compound	case	functional	remark	Cu 2p3/2 binding energy (referenced to the Fermi level, calibrated to one measured line) [eV]	Cu 2p3/2 relative binding energy (substrate line set to zero) [eV]
pristine Cu(100)	surface Cu atom (bonded to H and 8 Cu, and to Si of the adsorbate; 0.1 Å above the adsorbate-free surface's top heavy atom; Cu-Cu 2.47 to 2.68 Å, Cu-adsorbate Si 2.38 Å; one of 2 alike) beside reacted SiH4 (split into SiH2 (on Cu) and 2 × H (on Cu)), areal coverage of 0.99 per square nanometer	PBEsol ΔSCF on r²SCAN+rVV10 geometries	its lab check passed, but had no case like this; other products may be lower	933.09	0.28